a-InGaO (In:Ga = 1:5), Ga atom (bonded to 4 O; 3.77 Å from the defect) at an O vacancy (charge +2; the missing O was bonded to 3 Ga; nearest metals Ga at 1.7 Å, Ga at 2.1 Å, Ga at 2.2 Å, Ga at 2.5 Å and Ga at 3.3 Å) by DFT-r2SCAN (remark: not checked against measurements; a learned potential made the glass; without the cell's charged background, about 0.2 eV higher per unit of positive charge; with the core hole its sign may differ) => initial-state Ga 1s core-level shift (CLS) from the mean Ga binding energy in the defect-free film -0.25 eV, defect-induced initial-state shift in the Ga 1s binding energy of the same atom -0.04 eV
a-GaZnO (Ga:Zn = 1:2), Ga atom (bonded to 4 O; 3.37 Å from the defect) at interstitial H (charge -1; as a hydroxyl; nearest metals Zn at 2.5 Å, Zn at 2.6 Å, Ga at 2.7 Å, Zn at 2.7 Å and Ga at 2.7 Å) by DFT-r2SCAN (remark: not checked against measurements; a learned potential made the glass; metals trap two of the electrons, and in HSE06 such forms are almost never as stable as charge +1; includes a lasting rearrangement of the glass; without the cell's charged background, about 0.2 eV higher per unit of positive charge; with the core hole its sign may differ) => initial-state Ga 1s core-level shift (CLS) from the mean Ga binding energy in the defect-free film 0.19 eV, defect-induced initial-state shift in the Ga 1s binding energy of the same atom -0.38 eV
melt-quenched amorphous InGaZnO4 (quench rate 3 K/ps), Ga atom (bonded to 4 O; 3.60 Å from the defect) at an O vacancy (charge +2; the missing O was bonded to 1 Ga and 2 Zn; nearest metals Zn at 2.1 Å, Ga at 2.1 Å, Zn at 2.9 Å, In at 2.9 Å and Ga at 3.1 Å) by DFT-r2SCAN (remark: not checked against measurements; a learned potential made the glass; includes a lasting rearrangement of the glass; without the cell's charged background, about 0.2 eV higher per unit of positive charge; with the core hole its sign may differ) => initial-state Ga 1s core-level shift (CLS) from the mean Ga binding energy in the defect-free film -0.01 eV, defect-induced initial-state shift in the Ga 1s binding energy of the same atom -0.04 eV
a-InGaO (In:Ga = 1:1), Ga atom (bonded to 4 O; 1.66 Å from the defect) at an O vacancy with one H 4.3 Å away (charge -1; as H on metal; the missing O was bonded to 1 In and 2 Ga; the metals nearest to the vacant site are Ga at 1.6 Å, Ga at 1.7 Å, In at 1.8 Å, Ga at 2.7 Å and Ga at 4.2 Å) by DFT-r2SCAN (remark: not checked against measurements; a learned potential made the glass; metals trap two of the electrons, and in HSE06 such forms are almost never as stable as charge +1; without the cell's charged background, about 0.2 eV higher per unit of positive charge; with the core hole its sign may differ) => initial-state Ga 1s core-level shift (CLS) from the mean Ga binding energy in the defect-free film 0.07 eV, defect-induced initial-state shift in the Ga 1s binding energy of the same atom 0.05 eV
a-GaZnO (Ga:Zn = 2:1), Ga atom (bonded to 4 O; 3.85 Å from the defect) at an O vacancy holding one H (charge -1; as H on metal; the missing O was bonded to 2 Ga and 1 Zn; nearest metals Ga at 1.6 Å, Zn at 1.8 Å, Ga at 3.1 Å, Zn at 3.4 Å and Ga at 3.5 Å) by DFT-r2SCAN (remark: not checked against measurements; a learned potential made the glass; metals trap two of the electrons; without the cell's charged background, about 0.2 eV higher per unit of positive charge; with the core hole its sign may differ) => initial-state Ga 1s core-level shift (CLS) from the mean Ga binding energy in the defect-free film -0.05 eV, defect-induced initial-state shift in the Ga 1s binding energy of the same atom -0.11 eV
amorphous multicomponent oxide with In, Ga and Zn cations in a mole ratio of 1:4:1, Ga atom (bonded to 4 O; 3.06 Å from the defect) at an O vacancy (charge 0; the missing O was bonded to 3 Ga; nearest metals Ga at 2.2 Å, Ga at 2.3 Å, Ga at 2.3 Å, Zn at 2.8 Å and Ga at 3.1 Å) by DFT-r2SCAN (remark: not checked against measurements; a learned potential made the glass; includes a lasting rearrangement of the glass; with the core hole its sign may differ) => initial-state Ga 1s core-level shift (CLS) from the mean Ga binding energy in the defect-free film 0.16 eV, defect-induced initial-state shift in the Ga 1s binding energy of the same atom -0.19 eV
amorphous In-Ga-Zn oxide (In:Ga:Zn = 1:2:1), Ga atom (bonded to 4 O; 3.16 Å from the defect) at an O vacancy holding two H (charge +2; as one H on metal and a hydroxyl; the missing O was bonded to 2 Ga and 1 Zn; nearest metals Ga at 1.6 Å, Zn at 2.7 Å, Ga at 2.8 Å, Ga at 2.8 Å and Ga at 3.1 Å) by DFT-r2SCAN (remark: not checked against measurements; a learned potential made the glass; without the cell's charged background, about 0.2 eV higher per unit of positive charge; with the core hole its sign may differ) => initial-state Ga 1s core-level shift (CLS) from the mean Ga binding energy in the defect-free film 0.39 eV, defect-induced initial-state shift in the Ga 1s binding energy of the same atom 0.20 eV
a-GaZnO (Ga:Zn = 5:1), Ga atom (bonded to 4 O; 2.89 Å from the defect) at interstitial H (charge -1; as a hydroxyl; nearest metals Ga at 2.4 Å, Ga at 2.5 Å, Ga at 2.5 Å, Ga at 2.7 Å and Ga at 2.9 Å) by DFT-r2SCAN (remark: not checked against measurements; a learned potential made the glass; metals trap two of the electrons; includes a lasting rearrangement of the glass; without the cell's charged background, about 0.2 eV higher per unit of positive charge; with the core hole its sign may differ) => initial-state Ga 1s core-level shift (CLS) from the mean Ga binding energy in the defect-free film 0.15 eV, defect-induced initial-state shift in the Ga 1s binding energy of the same atom 0.12 eV